Computed values

Calculations on CoGe(BO3)2 (space group R-3) with r2SCAN+U shifted to the HSE06 gap yield a no(589 nm) of 1.87 and a refractive index nc at 589 nm of 1.79. With r2SCAN shifted to the HSE06 gap, we obtain for monoclinic NiP2 a refractive index at 589 nm nearly normal to the bc plane of 4.02, a n(589 nm) at 9° from c of 4.55 and an index of refraction along b at a wavelength of 589 nm of 4.74.